Computed values

At the HLE17 level, Ge3Sb2Se3Te3 (P1) (remark: doubtful: the average over energy may be far from the value at the Fermi level itself, and can even change the other way) shows an average DOS within approximately ±0.4 eV of the Fermi level of 0.286 states/eV per atom.
According to DFT-r2SCAN, Ag3CuAl2 (P3m1) has a cell length a of 2.862 Å and a cell length c of 13.44 Å.
According to DFT-HSE06, a film with its surfaces parallel to the (110) planes of PdCu4Zn5 (about 8 Å thick, with Mg for the outermost Zn) has a calculated VBM–CBM gap of 0.00 eV.
According to DFT-r2SCAN, Zr4PtCu(1 1 0) (P4/mmm) (7.0 Å film) has a vacuum work function of 3.75 eV.
According to DFT-r2SCAN, TaTi3Rh4Cu16 (P-43m) has a volumetric mass density of 9.659 g/cm^3, a nearest-neighbor distance averaged over all atoms of 2.499 Å, a cell length a of 6.704 Å, a mean bond length at the Ta site for 16-fold coordination of 2.807 Å and a mean bond length at the Ti site for 16-fold coordination of 2.812 Å.
According to PET-OMAD-S (machine-learned potential), WPt2Ge3 (Pmc21) has a G_H of 77.82 GPa, a VRH-averaged elastic modulus E of 204.9 GPa, a Poisson's ratio ν_H in the Hill approximation of 0.316, a longitudinal acoustic velocity (polycrystalline average) of 4.556 km s⁻¹, a transverse elastic wave velocity in the polycrystal of 2.362 km s⁻¹ and a θ_D from elastic constants of 314.3 K.
At the r²SCAN+rVV10 level, V3CrMn(0 0 1) (Cmcm) (6.1 Å film) shows a surface energy γ of 3.58 J/m2.
At the DFT-PBEsol level, TiWMoAl(1 1 0) (F-43m) (8.8 Å film) shows an average DOS within approximately ±0.2 eV of the Fermi level of 0.737 states/eV per atom.
At the MACE-MPA-0 (machine-learned potential) level, ReO3 (P6/mmm) shows a formation energy per atom of -1.53 eV atom⁻¹. Measurements on ReO3 (Pm-3m) find a formation enthalpy of -147 kcal/mol, or -1.59 eV/atom (298 K).
According to DFT-HSE06, a neutral Au-site vacancy (site 4 of 4) in Au4AgCu2Sn5 (P3m1) (36-atom cell, from the pure elements) (remark: doubtful: it includes the strain energy of another functional's geometry) has a defect formation energy of 0.74 eV.
At the DFT-HSE06 level, a neutral Mg antisite on the Cd site (site 2 of 2) in Mg2CdZnO4 (Pm) (32-atom cell) shows a calculated max. energy gap near E_F of 2.872 eV and a calculated energy gap between occupied and unoccupied states of 2.872 eV.
At the DFT-r2SCAN level, the (110) surface of CrB-type HfAl (Cmcm) (9.3 Å film) shows an average DOS within approximately ±0.2 eV of the Fermi level of 0.829 states/eV per atom.
According to DFT-HSE06, Nb4AgSnC2(11-20) (P-6m2) (4.8 Å film) has a calculated VBM–CBM gap of 0.00 eV.
According to rMS-RPBEl, InPd4Sb3(0 1 0) (Imm2) (11.2 Å film) (remark: doubtful: it includes the strain energy of another functional's geometry) has a surface energy γ of 1.07 J/m2.
At the DFT-PBEsol level, SrY2S3(11-20) (P-3m1) (5.9 Å film) shows a surface energy γ of 1.09 J/m2.
At the DFT-PBEsol level, the neutral Br self-interstitial in CsSn2Br5 (Fmmm) (32-atom cell, from the pure elements) shows a defect formation energy of 1.11 eV.
According to r²SCAN+D3(BJ), FrKCl2(11-20) (R-3m) (4.7 Å film) has a surface energy γ of 0.24 J/m2.
At the DFT-HSE06 level, SrTa2O6 (P4/mmm) shows a calculated max. energy gap near E_F of 3.564 eV and a calculated energy gap between occupied and unoccupied states of 3.564 eV. In experiments on SrTa2O6 (orthorhombic, Pnma), the band gap is 4.4 eV.
According to DFT-PBEsol, a film with its surfaces parallel to the (11-20) planes of CaAuAs (about 11 Å thick (on the ordered crystal's own axes), with Sb for the outermost As) has a nearest-neighbor distance averaged over all atoms of 2.702 Å, a geometric thickness (center to center of the outermost atoms) of 9.694 Å and a shortest interatomic distance between a substituted site and the remainder of the film of 2.605 Å.
At the DFT-PBEsol level, Cd4HgS3Se2 (R3m) shows a G_H of 16.20 GPa, a VRH-averaged elastic modulus E of 44.42 GPa, a second-order elastic constant C11 of 84.64 GPa, a second-order elastic constant C12 of 46.33 GPa and a second-order elastic constant C13 of 40.98 GPa.
According to DFT (LDA), NbPtS2Se2 (Cm) has a calculated VBM–CBM gap of 0.00 eV.
At the DFT-HSE06 level, a film with its surfaces parallel to the (110) planes of Ti3RhPt2 (about 8 Å thick ({110} on the underlying tetragonal axes)) shows a vacuum work function of 4.32 eV.
At the DFT-HSE06 level, Ru2RhCoAl4(11-20) (R3m) (4.2 Å film) shows a calculated VBM–CBM gap of 0.00 eV.
At the DFT (LDA) level, Ge3Si2C(1 0 0) (I-4m2) (7.4 Å film, hydrogen-capped) shows a calculated VBM–CBM gap of 0.34 eV.